formula  symmetry  theory  result  lab value
NbFeSb half-Heusler  -  r²SCAN  density 8.64 g/cm^3; E_hull (compound itself excluded from the hull) -19 meV atom⁻¹; cohesive energy Ec 4.80 eV per atom  -
BaGaF5  P212121  r²SCAN  density 5.14 g/cm^3; E_hull (compound itself excluded from the hull) -77 meV atom⁻¹; cohesive energy Ec 4.85 eV per atom  -
ThBe₁₃  Fm3̄c, cubic  r²SCAN  density 4.17 g/cm^3; E_hull (compound itself excluded from the hull) -118 meV atom⁻¹; cohesive energy Ec 4.12 eV per atom; electronic DOS g(EF) 0.17 per eV per atom  density = 4.1 g/cm³
Ca₂VN₃  C2/c, monoclinic  r²SCAN  density 3.43 g/cm^3; E_hull (compound itself excluded from the hull) -144 meV atom⁻¹; cohesive energy Ec 5.28 eV per atom  -
TiV₂O₆  Cm, monoclinic  r²SCAN+U  density 4.15 g/cm^3; E_hull (compound itself excluded from the hull) 87 meV atom⁻¹  -
Zr₃Ni₆Al₂  Im3̄m, cubic  r²SCAN  density 7.25 g/cm^3; E_hull (compound itself excluded from the hull) 14 meV atom⁻¹; cohesive energy Ec 5.32 eV per atom; electronic DOS g(EF) 0.76 per eV per atom  -
MgZrNb₂O₈  P2, monoclinic  r²SCAN  density 5.11 g/cm^3; E_hull (compound itself excluded from the hull) 20 meV atom⁻¹; cohesive energy Ec 6.74 eV per atom  -
Ba₄GeP₄  P4̄3n, cubic  r²SCAN+rVV10  density 4.41 g/cm^3; E_hull (compound itself excluded from the hull) -5 meV atom⁻¹; cohesive energy Ec 4.17 eV per atom  -
Nd₂CoAl₄Ge₂  I4/mmm, tetragonal  r²SCAN  density 5.74 g/cm^3; E_hull (compound itself excluded from the hull) -1 meV atom⁻¹; electronic DOS g(EF) 0.23 per eV per atom  -
MnCr(PO₄)₂  P2₁/m, monoclinic  r²SCAN+U  density 3.74 g/cm^3; E_hull (compound itself excluded from the hull) 26 meV atom⁻¹  -
Sc₂ZrTe₄  C2/m, monoclinic  r²SCAN+rVV10  density 5.80 g/cm^3; E_hull (compound itself excluded from the hull) 30 meV atom⁻¹; cohesive energy Ec 4.77 eV per atom; electronic DOS g(EF) 0.23 per eV per atom  -
BaZr₂O₅  Cmcm, orthorhombic  r²SCAN  density 5.44 g/cm^3; E_hull (compound itself excluded from the hull) 85 meV atom⁻¹; cohesive energy Ec 7.02 eV per atom  -
Fe₅Ni₃  P4/mmm, tetragonal  r²SCAN  density 8.31 g/cm^3; E_hull (compound itself excluded from the hull) 21 meV atom⁻¹; cohesive energy Ec 4.72 eV per atom; electronic DOS g(EF) 0.65 per eV per atom  -
Sc₆ZnTe₂  Pnma, orthorhombic  r²SCAN  density 4.69 g/cm^3; E_hull (compound itself excluded from the hull) 4 meV atom⁻¹; cohesive energy Ec 4.06 eV per atom; electronic DOS g(EF) 0.86 per eV per atom  -
Na2Sr2Cd15  R-3m  r²SCAN  density 6.96 g/cm^3; E_hull (compound itself excluded from the hull) 15 meV atom⁻¹; cohesive energy Ec 1.34 eV per atom; electronic DOS g(EF) 0.29 per eV per atom  -
MnFeSn4  I422  r²SCAN+rVV10  density 8.22 g/cm^3; E_hull (compound itself excluded from the hull) 46 meV atom⁻¹; cohesive energy Ec 3.65 eV per atom; electronic DOS g(EF) 0.46 per eV per atom  -
cooperite (PtS)  -  r²SCAN  density 10.10 g/cm^3; E_hull (compound itself excluded from the hull) -124 meV atom⁻¹; cohesive energy Ec 4.86 eV per atom  density = 10.2 g/cm³ (cooperite, calculated from X-ray cell), cohesive energy = 4.83 eV per atom
MgIn₂Se₂S₂  R3̄m, rhombohedral  r²SCAN+rVV10  density 4.43 g/cm^3; E_hull (compound itself excluded from the hull) 9 meV atom⁻¹; cohesive energy Ec 3.65 eV per atom  -
Pb₂TeO₅  C2/c, monoclinic  r²SCAN  density 8.70 g/cm^3; E_hull (compound itself excluded from the hull) -29 meV atom⁻¹; cohesive energy Ec 4.02 eV per atom  density = 8.806 g/cm³ (ottoite, calculated from X-ray cell)
YCoSb₂  P4/nmm, tetragonal  r²SCAN  density 7.29 g/cm^3; E_hull (compound itself excluded from the hull) 110 meV atom⁻¹; cohesive energy Ec 4.12 eV per atom; electronic DOS g(EF) 0.37 per eV per atom  -
DyNi₄Si  Cmmm, orthorhombic  r²SCAN  density 8.91 g/cm^3; E_hull (compound itself excluded from the hull) -58 meV atom⁻¹; electronic DOS g(EF) 0.58 per eV per atom  -
CuAl₂S₄  Fd3̄m, cubic  r²SCAN  density 3.36 g/cm^3; E_hull (compound itself excluded from the hull) 47 meV atom⁻¹; cohesive energy Ec 4.23 eV per atom; electronic DOS g(EF) 0.53 per eV per atom  -
monoclinic double perovskite Sr₂MnTeO₆  -  r²SCAN  density 5.83 g/cm^3; E_hull (compound itself excluded from the hull) 31 meV atom⁻¹; cohesive energy Ec 4.94 eV per atom  -
Ga₂Te₂S  Cc, monoclinic  r²SCAN+rVV10  density 4.99 g/cm^3; E_hull (compound itself excluded from the hull) 27 meV atom⁻¹; cohesive energy Ec 3.34 eV per atom  -